Computed values

At the DFT (PBEsol) level, Ga2AlSb3 (I-4m2) (-3% biaxial strain in the (001) plane) (remark: without LO-TO splitting) shows a maximum zone-center phonon frequency (no LO-TO splitting) of 344 1/cm.
According to MACE-MPA-0 (machine-learned potential), orthorhombic Zr2CaBaO6 (Amm2) (remark: without LO-TO splitting) has a maximum zone-center phonon frequency (no LO-TO splitting) of 757 1/cm.